First-principles data

| Compound | Symmetry | System | Theory | Remark | γ<sub>surf</sub> [J/m^2] |
|---|---|---|---|---|---|
| (11-20)-oriented beta-Nb<sub>2</sub>C surface | - | 5.4 Å slab | r²SCAN+SOC | doubtful: it includes the strain energy of another functional's geometry | 3.32 |
| (10-10)-oriented TiPo surface | P6<sub>3</sub>/mmc, No. 194 | 6.5 Å slab | LDA | doubtful: it includes the strain energy of another functional's geometry | 0.33 |
| (100)-oriented Sr<sub>2</sub>Ag<sub>2</sub>In surface | C2/c, No. 15 | 15.4 Å slab | r²SCAN | - | 0.60 |
| (010)-oriented TaNb<sub>3</sub>Mo surface | P-1, No. 2 | 10.3 Å slab | optB88-vdW | doubtful: it includes the strain energy of another functional's geometry | 2.58 |